DFT results

The etch step (*O)2SiF2 + HF(g) + H2O(g) → (*O)SiF3 + *OH + H2O(g) (HF breaking the Si-O back bond, with H2O as the proton's relay) on α-quartz SiO₂(0001) with a geminal silanol density of 9.7 × 10^14 OH/cm² (1.44 nm² cell) was studied in RPBE//r2SCAN+rVV10 (remark: not checked against measurements), where its coadsorption energy of the two molecules before reaction (negative = bound) equals -0.86 eV, its ΔE_rxn (separated reactants → separated products) equals 0.39 eV, its reaction energy ΔE = E(separated products) − E(separated reactants), best site found equals 0.11 eV and its ΔE_rxn (separated reactants → adsorbed products, before desorption) equals 0.26 eV.